Cr substituting for Bi (site 1 of 2) in BiTaO4 (P-1) (1 in 4) was studied in r2SCAN+rVV10, where its substitution energy equals -1.35 eV.
Sb substituting for Ge in Mg4Ir2GeSi (P-6m2) (1 in 4) was studied in rev-vdW-DF2 (remark: doubtful: it includes the strain energy of another functional's geometry), where its substitution energy equals 0.87 eV.